DFT results

Task: estimate the HSE06 result for NdBi2O4Cl (space group P4/mmm) (remark: 4f levels left out).
Answer: calculated smallest valence-to-conduction band separation at the same k-point 2.70 eV and calculated band-gap energy (incl. SOC) 2.11 eV

Task: estimate the HSE06 result for Mg2ZnAs2 (space group P3m1).
Answer: calculated smallest valence-to-conduction band separation at the same k-point 1.48 eV

Q: What does HSE06 give for BaZrTeO6 (space group P-31c)?
A: The calculated smallest valence-to-conduction band separation at the same k-point is 4.62 eV and the calculated band-gap energy (incl. SOC) is 4.61 eV.

Task: estimate the HSE06+D3 result for Li2Pb2S3 (space group R-3m).
Answer: calculated smallest valence-to-conduction band separation at the same k-point 1.68 eV, ρ 5.96 g/cm3 and energy relative to competing phases 35 meV/atom

Task: estimate the HSE06 result for Ag2HgGeSeS3 (space group Pc).
Answer: calculated smallest valence-to-conduction band separation at the same k-point 1.35 eV and calculated band-gap energy (incl. SOC) 1.33 eV

Q: What does HSE06 give for BaCaZr2O6 (space group I4mm)?
A: The calculated smallest valence-to-conduction band separation at the same k-point is 4.87 eV.

Task: estimate the r2SCAN result for orthopyroxene-type CoSiO3.
Answer: calculated smallest valence-to-conduction band separation at the same k-point 1.40 eV

Task: estimate the HSE06 result for CuB2C8N8 (space group C2/m).
Answer: calculated smallest valence-to-conduction band separation at the same k-point 4.82 eV

Task: estimate the HSE06 result for Rb2Pd3S4 (space group Fddd).
Answer: calculated smallest valence-to-conduction band separation at the same k-point 2.42 eV and calculated band-gap energy (incl. SOC) 2.30 eV

Task: estimate the HSE06 result for SrSn3Te4 (space group R-3m).
Answer: calculated smallest valence-to-conduction band separation at the same k-point 0.77 eV

Q: What does HSE06 give for MgGaF5 (space group C2/c)?
A: The calculated smallest valence-to-conduction band separation at the same k-point is 8.13 eV.

Task: estimate the r2SCAN result for Ag2HfO3 (space group C2/m).
Answer: calculated smallest valence-to-conduction band separation at the same k-point 1.73 eV

Task: estimate the HSE06 result for CuZn3InS5 (space group P1).
Answer: calculated smallest valence-to-conduction band separation at the same k-point 2.18 eV and calculated band-gap energy (incl. SOC) 2.18 eV

Task: estimate the HSE06 result for Ba7Sr8TaO4(O2)14 (space group P1).
Answer: calculated smallest valence-to-conduction band separation at the same k-point 1.46 eV

Task: estimate the r²SCANh result for La11YIn8Ga12O48 (space group F222).
Answer: calculated smallest valence-to-conduction band separation at the same k-point 4.39 eV, ρ 6.40 g/cm3 and energy relative to competing phases 1 meV/atom

Task: estimate the HSE06 result for CaBi2Se4 (space group R-3m).
Answer: calculated smallest valence-to-conduction band separation at the same k-point 1.31 eV and calculated band-gap energy (incl. SOC) 0.56 eV